{"formula": "TiCu2Al4", "sg": "R3m", "case": "titanium-site scandium (ScTi), 1 in every 4 substituted", "xc": "r2SCAN", "electronic density of states near the Fermi level (within about 0.4 eV) [states/eV per atom]": 0.467}
{"formula": "Sr2Ag2In(1 0 0) slab", "sg": "P4/mbm", "case": "8.1 Å thick film", "xc": "HISS", "vacuum work function [eV]": 2.52}
{"formula": "ordered Sr0.2Ca0.8O", "sg": "C2/m", "xc": "r2SCAN", "formation enthalpy [eV atom⁻¹]": -3.15}
{"formula": "In2PAs", "sg": "Pmn21", "case": "(110) surface, 8.2 Å film", "xc": "PET-MAD-S 1.6 (machine-learned potential)", "surface energy γ [J/m^2]": 0.86}
{"formula": "Zr4CO", "sg": "Pnc2", "case": "neutral oxygen vacancy defect (VO), 24-site supercell", "xc": "HSE06", "electronic density of states near the Fermi level (within about 0.4 eV) [states/eV per atom]": 0.531}
{"formula": "FeCr2Se4", "sg": "C2/m", "case": "(010) surface, 3.6 Å film", "xc": "PBEsol", "vacuum work function [eV]": 4.73}
{"formula": "InSnO3", "sg": "P-31m", "xc": "r2SCAN", "median of the energy distribution of optical transitions [eV]": 6.609}
{"formula": "Zr8Cu2GaPd", "sg": "P422", "xc": "SevenNet-0 (machine-learned potential)", "modulus of rigidity (Hill average) [GPa]": 13.05, "Young's modulus (Voigt–Reuss–Hill average) [GPa]": 37.84, "maximum phonon frequency at Γ (simulation cell) [cm⁻¹]": 244.4, "mixing enthalpy with respect to I422 Zr4CuGa and I422 Zr4CuPd [meV atom⁻¹]": -13.66, "ν_H": 0.450, "polycrystalline longitudinal elastic wave velocity v_l [km/s]": 4.457}
{"formula": "PdIn(0 0 1) slab", "sg": "P213", "case": "5.2 Å thick film", "xc": "TM", "remark": "doubtful: it includes the strain energy of another functional's geometry", "surface energy γ [J/m^2]": 1.29}
{"formula": "ordered Zr0.5Ti0.5Se1.5Te0.5", "sg": "P3m1", "case": "titanium-site niobium (NbTi), 1 in every 4 substituted", "xc": "LDA", "electronic density of states near the Fermi level (within about 0.4 eV) [states/eV per atom]": 0.401}
{"formula": "PtNi3Zn4", "sg": "Pmmm", "case": "neutral interstitial hydrogen (H_{i}), 32-atom supercell, referenced to the pure elements", "xc": "LDA", "remark": "doubtful: it includes the strain energy of another functional's geometry", "E_form [eV]": -0.14}
{"formula": "SnTe2", "sg": "R-3m", "xc": "HSE06+D3(BJ)", "theoretical electronic band gap [eV]": 0.00}
{"formula": "Hf2TaSSe5", "case": "neutral hafnium vacancy defect (VHf) (next to 2 S and 4 Se) in a sheet, 27-atom supercell, referenced to the pure elements", "xc": "optB88-vdW", "remark": "doubtful: it includes the strain energy of another functional's geometry", "E_form [eV]": 5.08}
{"formula": "IrAl3", "sg": "P42/mnm", "xc": "r2SCAN", "lattice parameter a [Å]": 6.563, "c lattice constant [Å]": 6.364, "crystal density [g/cm3]": 6.620, "average nearest-neighbor distance [Å]": 2.444, "minimum distance between any two atoms [Å]": 2.431}
{"formula": "tolovkite (IrSbS)", "case": "(0 0 1) slab, 6.0 Å thick film", "xc": "HSE06", "theoretical electronic band gap [eV]": 1.00}
{"formula": "Zr2Ru3PdSi3(1 1 0) slab", "sg": "Amm2", "case": "7.1 Å thick film", "xc": "HSE06", "theoretical electronic band gap [eV]": 0.00}
{"formula": "Sr2Ir4InSb3", "sg": "C222", "case": "antimony-site tin (SnSb) (4-fold site), 1 in every 9 substituted", "xc": "HSE06", "substitution energy [eV]": 0.30}
{"formula": "gray tin (Sn)", "case": "(3 1 1) slab, H-passivated thin film, t = 5.9 Å", "xc": "r²SCAN+rVV10", "electron affinity χ [eV]": 3.58}
{"formula": "CoPtCu2(1 1 0) slab", "sg": "P4mm", "case": "5.6 Å thick film", "xc": "HSE06", "theoretical electronic band gap [eV]": 0.00}
{"formula": "HgZn2S3", "sg": "R3m", "case": "zinc-site copper (CuZn) (site 1 of 2), 1 in every 8 substituted", "xc": "PBEsol", "substitution energy [eV]": 1.49}
{"formula": "Pt3Ag5", "sg": "P4/mmm", "case": "silver-site cadmium (CdAg) (site 2 of 3), 1 in every 20 substituted", "xc": "AM05", "remark": "doubtful: it includes the strain energy of another functional's geometry", "substitution energy [eV]": -0.57}
{"formula": "zinc-blende CdSe", "sg": "F-43m", "case": "Pt substituting for Cd, 1 in 16", "xc": "HSE06", "remark": "doubtful: it includes the strain energy of another functional's geometry", "substitution energy [eV]": 3.43}
{"formula": "Ba6Ni5O15", "sg": "R32", "case": "nickel-site silver (AgNi) (site 2 of 3), 1 in every 5 substituted", "xc": "PBE0", "remark": "doubtful", "theoretical maximum gap around the Fermi energy [eV]": 2.504}
{"formula": "Mg3Ni5O8", "sg": "R-3m", "case": "nickel-site chromium (CrNi) (site 1 of 3), 1 in every 10 substituted", "xc": "HSE06", "remark": "not the ground state; doubtful: it includes the strain energy of another functional's geometry", "substitution energy [eV]": 0.43}